{"formula": "reconstructed clean monoclinic HfO₂(001) in which each replaced O then gave way to 2 F, at 11.4 per nm²", "case": "recoil ejection of HfF4 from the surface, HfF₄ (bridging ligands included) given a 19.1 eV kick normal to and out of the surface, 2 Hf-O, 1 Hf-F and 4 F-Hf bonds to the surface, Hf lying 1.22 Å below the top atom, 1.06 nm² lateral cell, 0 K, one MD run", "xc": "r2SCAN molecular dynamics", "remark": "may be off, as the trajectory didn't conserve energy well", "perpendicular kinetic energy E_⊥ of HfF₄ at 134.59 fs [eV]": 4.50, "perpendicular kinetic energy E_⊥ of HfF₄ at 164.08 fs [eV]": 3.35, "perpendicular kinetic energy E_⊥ of HfF₄ at 195.78 fs [eV]": 2.46, "perpendicular kinetic energy E_⊥ of HfF₄ at 235.88 fs [eV]": 2.17, "perpendicular kinetic energy E_⊥ of HfF₄ at 275.18 fs [eV]": 1.98, "perpendicular kinetic energy E_⊥ of HfF₄ at 316.13 fs [eV]": 1.74}